{"compound": "Si(100)-(2×1) passivated with one H per dimer atom (two per dimer)", "system": "etch step H2O2(g) → H2O (near the surface, with no covalent bond to it) + O (on its neighbour Si and the site's own Si), with the surface's Si-Si (the named bond) parted (the first reaction of H2O2 near the Si-Si back bond of (*Si)2Si(OH)2; once the site has reacted with 1 H2O), lateral cell area of 1.18 nm²", "method": "r²SCAN+rVV10", "remark": "not checked against measurements", "E_ads before reaction (negative = bound) [eV]": -0.60, "energy change from the separated reactants to the product [eV]": -5.80}